Q: What does r2SCAN+rVV10 give for a single Co adatom on freestanding graphene with one C vacancy, lattice expanded 6% in both in-plane directions (at the first-order saddle point of the penetration path)?
A: The distance of the atom from the monolayer mid-plane is 0.00 angstrom, the Co Bader charge is 0.60 e, the closest Co–C distance is 1.76 angstrom and the deformation energy, E_def, of the 2D sheet is 0.13 eV.

Task: estimate the LAK + Landauer transport result for O solute at the Σ5 (310)[001] STGB in bcc Mo (interstitial, 6.37 solute atoms/nm²) (remark: the same calculation in r2SCAN missed its lab check on pure metals' clean boundaries).
Answer: increase in resistance-area product over the clean boundary 0.363 fΩ m², RA product 1.07 fΩ m², mean reflection coefficient for electrons 55.8 % and area-normalised Landauer conductance, G/A 0.5237 ×10¹⁵ S/m²

Q: What does r2SCAN+rVV10 give for a C atom (bonded to H, 2 C and Ir; C-C 1.44 Å, C-Ir 2.18 Å; one of 2 alike) of gaseous (1,3-cyclohexadiene)(methylcyclopentadienyl)iridium (Ir(MeCp)(chd)) (in the isolated-molecule limit)?
A: The bonded C–H distance is 1.08 angstrom.

Task: estimate the binary-encounter-Bethe (BEB) theory on Hartree-Fock orbitals with an ωB97M-V threshold result for gaseous SiBr(OMe)3 (name: bromotrimethoxysilane) (remark: not checked against measurements).
Answer: maximum total EI cross section 18.4 Å² and electron energy at the ionization cross section maximum 80 eV